Simulation summary

OH-terminated SiO<sub>2</sub>(101) (α-cristobalite, single silanols, 4.9 OH nm⁻²), etch step (*O)3Si(SH) + HF(g) → (*O)2SiF(SH) + *OH (HF breaking the Si-O back bond), 1.63 nm² slab model | HSE06-D3(BJ)//r²SCAN+rVV10 with a ωB97M-V cluster correction (remark: r2SCAN+rVV10 missed its lab check on barriers) | E(TS) − E(adsorbed reactants) 1.41 eV | transition-state energy relative to the separated reactants 0.88 eV | reverse activation barrier 0.25 eV | overall reaction barrier, taken as the greatest climb from any state to one after it 1.41 eV